Simulation summary

gas-phase InF3 + GeH4 ligand-exchange product complex before dissociation into InHF2 and GeH3F, calculated as a singlet; ωB97X-D3(BJ); length of the In–F bond that is cleaved in the reaction: 2.24 Å; Mayer bond order (MBO) of the In–F bond cleaved during the reaction: 0.23; length of the Ge–H bond that is cleaved in the reaction: 4.77 Å; Mayer bond order (MBO) of the Ge–H bond cleaved during the reaction: 0.00; d(In–H) for the bond formed by the reaction: 1.68 Å; bond order (Mayer) of the In–H bond formed on going from reactants to products: 0.97
reaction of InFI2 with HI to form InI3 and HF in the gas phase; ωB97X-D3(BJ); length of the reacting In–F bond in the first reactant: 1.94 Å; MBO(In–F) for the reacting bond in the first reactant: 0.86; q(In) (Hirshfeld, reactant 1): 0.58 e; internuclear distance of the reacting H–I bond in the second reactant: 1.61 Å; Mayer bond order of the second reactant's reacting hydrogen–iodine bond: 0.99